Formula	Space group	System	Method	Remark	Result	measured
trigonal BaO₆TeTi	P3̄1c	-	hybrid DFT (HSE06)	-	calculated Eg^dir 4.29 eV; calculated Eg (with SOC) 4.29 eV	-
Rb7Ti8O20	P21/m	-	DFT (r2SCAN)	the magnetic order is undecided	maximum local magnetic moment 0.22 Bohr magnetons; volume magnetization μ0M 0.02 T; ferromagnetic stabilization energy relative to the lowest competing magnetic order 0.0 meV per magnetic atom	-
monoclinic F₅O₇RbW₃	C2/m	-	r2SCAN+rVV10	-	net spin moment 0.00 Bohr magnetons per atom	-
tetragonal Bi₄O₃Sr₉	I4mm	-	DFT (r2SCAN)	-	net spin moment 0.00 Bohr magnetons per atom	-
cubic indium germanate	-	-	the study of doping limits (r2SCAN, against HSE06's band edges)	-	p-type pinning energy relative to the VBM 1.54 eV; n-type doping limit below the conduction band minimum -0.88 eV	-
tetragonal CaPbS₂	P4/mmm	(110) surface	r2SCAN+rVV10	-	surface energy 0.47 J m⁻²	-
monoclinic N₅Ti₂W₃	Cm	-	DFT (r2SCAN)	-	E_f -1.01 eV per atom	-
monoclinic BaB₂O₄ (BBO)	P2₁/c	-	r2SCAN+rVV10	-	mass density 4.53 g cm⁻³; energy above the convex hull of competing phases -18 meV per atom; energy of cohesion 6.70 eV per atom	BaB2O4 (β, R3c): density 3.85 g/cm³ (298 K)